Calculated properties

According to r2SCAN meta-GGA, SnMg2GeO6 (Cm) (periodic 1/1 multilayer) has an electron band mass of 0.30 m₀.